Simulation summary

## Au2K2RbCsSb2 (Pm, #6), -1% biaxial strain in the (001) plane
r²SCAN results
remark: doubtful
total (electronic + ionic) dielectric constant: 12